{"formula": "isolated system of one neutral gallium atom and one neutral selenium atom", "case": "lowest-energy electronic solution found, head-on encounter, energy as ECM", "xc": "scalar-relativistic PBE0", "remark": "not checked against measurements", "closest-approach distance at 1000 eV [Å]": 0.588, "closest-approach distance at 3000 eV [Å]": 0.4092}
{"formula": "α-cristobalite SiO2 (101) with silanol number αOH = 4.9 nm⁻² (single silanols)", "case": "Zr atom (in Cl3H2HfO3Zr; bonded to 2 O and 3 Cl) of the adsorbed product of the step Hf-O-H* + ZrCl4 → Hf-O-ZrCl3* + HCl (earlier: HfCl4 binds at O-H and loses Cl as HCl, then H2O replaces the grafted group's Cl with OH, releasing HCl (three times)), surface coverage 0.61 nm⁻²", "xc": "r2SCAN ΔSCF on r2SCAN+rVV10 geometries", "remark": "not checked against measurements; the product may have lower forms; less sure for a transition metal in a compound", "ΔEB(Zr 3d5/2) relative to Zr bound to 4 Cl in ZrCl4(g) [eV]": -1.15, "initial-state part of BE(Zr 3d5/2) − BE(3d5/2 of Zr bonded to 4 Cl in ZrCl4 gas) [eV]": -0.56, "screening contribution to the Zr 3d5/2 binding energy shift with respect to Zr bound to 4 Cl atoms in gaseous ZrCl4 [eV]": -0.59}
{"formula": "polar dissociation of an isolated ZrCl2(NH2)2 molecule to ZrCl2(NH2)⁺ and NH2⁻ by electron impact", "xc": "r2SCAN-D4//ωB97X-D3(BJ)", "remark": "not checked against measurements", "thermochemical threshold Eth(0 K) [eV]": 10.62}
{"formula": "•Si≡Si3 defect near the Al2O3/Si(001) interface", "case": "0.9 Å into the Si from interface 1, the upper (001) face of Si against Al2O3, total charge 0, reaction: Si• + NH3 → Si-NH2 + H", "xc": "RPBE + transition-state theory with a kT/h prefactor", "remark": "one path at one site in one model; the bonds that change differ from those named; the released atom ends up bonded, not free; not checked against measurements", "log10 of the forward rate constant (s⁻¹) from the ZPE-corrected barrier at 125 °C": -5.8, "log10 of the forward rate constant (s⁻¹) from the ZPE-corrected barrier at 400 °C": 2.1}
{"formula": "GaN in the NaCl (B1) structure with 12.5% titanium on the metal sites and compensating metal vacancies on 4.17% of them", "case": "unstressed, disorder represented by a single Ga40Ti6N48 quasirandom cell", "xc": "DFT-LDA", "remark": "not checked against measurements", "a lattice parameter [Å]": 4.187}
{"formula": "reaction Mo(CH3NCH2)(N(CH3)2)* → Mo(N(CH3)2)* + CH3NCH2* on Mo/N-terminated β-Mo2N(001)", "xc": "rev-vdW-DF2", "remark": "the saddle has no imaginary mode on a rigid slab", "r(Mo···N) of the scissile bond in the transition structure [Å]": 3.27, "transition-state net Bader charge of the adsorbate [e]": -0.91, "ΔE_ZPE‡ for the forward reaction [eV]": -0.05}
{"formula": "diamond cubic Si", "sg": "Fd-3m", "case": "interstitial C next to interstitial H, charge 0, spin 1/2, about C1 symmetry, nucleus: Si with 4 Si at 2.36 to 2.43 Å, 5.69 Å from the atom with the most spin", "xc": "r2SCAN on HSE06 geometries", "integrated spin magnetization in the atom's Voronoi volume [electrons]": 0.047}
{"formula": "cation-codoped polar orthorhombic ZrO2 containing La (6.25% of cation sites) and Nb (6.25% of cation sites)", "case": "(001)-oriented film, ε = -2% (biaxial), one Zr28La2Nb2O64 special quasirandom structure, monodomain, x1 along the long cell axis, x3 along P referenced to fluorite", "xc": "DFT-LDA", "remark": "not checked against measurements", "piezoelectric modulus e33 [C/m2]": -1.59, "piezoelectric modulus e31 [C/m2]": -0.56, "piezoelectric modulus e32 [C/m2]": -1.70, "piezoelectric modulus e15 [C/m2]": 0.04, "piezoelectric modulus e24 [C/m2]": 1.16}
{"formula": "the product complex of the gas-phase reaction Si(OCH3)3(CH2CH2CH3) + Si(O)(OSiH3)3 → Si(OCH3)3(CH2CH2CH2) + Si(OH)(OSiH3)3", "case": "doublet; second reactant: a molecular model of a non-bridging oxygen, which is an Si-O radical; surface modeled: silica", "xc": "ωB97M-V//ωB97X-D3(BJ)", "remark": "not checked against measurements", "ΔH_298 with respect to the isolated reactants [kJ mol⁻¹]": -138.3}
{"formula": "gaseous ZrCl2(NH2)2⁻", "case": "doublet, anion of: diamidodichlorozirconium", "xc": "ωB97X-D3(BJ)", "centre-to-ligand Zr–Cl distance [Å]": 2.477, "centre-to-ligand Zr–N distance [Å]": 2.088, "θ_Cl-Zr-Cl [°]": 104, "smallest angle between Zr–Cl and Zr–N bonds at the same Zr atom [°]": 106, "largest Cl–Zr–N bond angle [°]": 125, "θ_N-Zr-N [°]": 92}
{"formula": "clean (110) facet of Mo", "case": "reaction MoO2Cl2 → MoO2Cl* + Cl* at a full inhibitor layer of pyrrole (bound by pyrrole → C4H4N* + ½ H2; 4.6 per nm²), A = 1.54 nm² per cell", "xc": "r2SCAN+rVV10", "remark": "not checked against measurements; the inhibitors move aside, over an unknown barrier; the top may be a constrained point on the way into the layer", "transition-state level, with the zero of energy at the separated reactants [eV]": -0.63}
{"formula": "TaC", "sg": "Fm-3m", "case": "O trapped at a vacancy of Ta", "xc": "PBEsol on rescaled r2SCAN geometries", "remark": "not checked against measurements", "common logarithm of the vacancy content per matrix atom that puts half of the O in O–vacancy complexes at 100 °C": -50.2, "common logarithm of the vacancy content per matrix atom that puts half of the O in O–vacancy complexes at 400 °C": -28.5, "common logarithm of the vacancy content per matrix atom that puts half of the O in O–vacancy complexes at 800 °C": -18.4}
{"formula": "an isolated pair of neutral Ge and Bi atoms", "case": "lowest electronic state found, head-on collision, by centre-of-mass energy", "xc": "scalar-relativistic ωB97M-V", "remark": "not checked against measurements", "closest-approach distance at 300 eV [Å]": 0.941, "closest-approach distance at 1000 eV [Å]": 0.697, "closest-approach distance at 3000 eV [Å]": 0.510}
{"formula": "Ti (single atom) / free-standing pristine 1L 1H-NbS2", "case": "transition-state structure for through-plane migration across the sheet", "xc": "rev-vdW-DF2", "energy required to deform the sheet [eV]": 5.05}
{"formula": "isolated system of one neutral indium atom and one neutral rhenium atom", "case": "lowest electronic state found, relative to the separated-atom limit", "xc": "scalar-relativistic r2SCAN", "remark": "not checked against measurements", "interaction potential at an internuclear distance of 0.4 Å [eV]": 8130.4, "interaction potential at an internuclear distance of 0.45 Å [eV]": 5616.2, "interaction potential at an internuclear distance of 0.5 Å [eV]": 3996.7, "interaction potential at an internuclear distance of 0.6 Å [eV]": 2178.5, "interaction potential at an internuclear distance of 0.7 Å [eV]": 1248.0, "interaction potential at an internuclear distance of 0.8 Å [eV]": 731.4}
{"formula": "gas-phase reaction Al(C2H5)2Cl → Al(C2H5) + CH3CH2Cl", "xc": "ωB97M(2)//PBE0-D3(BJ)", "remark": "not checked against measurements", "reaction enthalpy ΔrH at T = 298 K [kJ mol⁻¹]": 320.9}